Computed values

La₅Sn₂Ge (space group Pbam) by r2SCAN => elastic stiffness constant C44 34.0 GPa, elastic stiffness constant C55 33.5 GPa, elastic stiffness constant C66 23.5 GPa
Sc₄CoPd₃ (space group P4/mmm) by r2SCAN => elastic stiffness constant C11 167 GPa, elastic stiffness constant C12 78.3 GPa, elastic stiffness constant C13 93.1 GPa, elastic stiffness constant C33 173 GPa, elastic stiffness constant C44 47.6 GPa, elastic stiffness constant C66 50.6 GPa
SrMg₅Ge₂ (space group Immm) by r2SCAN => elastic stiffness constant C11 93.3 GPa, elastic stiffness constant C12 18.2 GPa, elastic stiffness constant C13 21.9 GPa, elastic stiffness constant C22 103 GPa, elastic stiffness constant C23 23.4 GPa, elastic stiffness constant C33 88.0 GPa
Ag₂CrTe₄ (space group Imma) by r2SCAN+rVV10 => elastic stiffness constant C44 8.4 GPa, elastic stiffness constant C55 11.0 GPa, elastic stiffness constant C66 8.1 GPa